First-principles data

CdSnSe₂ (space group P4/mmm) was studied in PBEsol, where its ρ equals 6.709 g cm⁻³, its nearest-neighbor distance averaged over all atoms equals 2.885 Å, its cell parameter a equals 4.085 Å, its c-axis length equals 5.770 Å and its mean bond length between the Cd site and its 6 nearest neighbours equals 2.888 Å.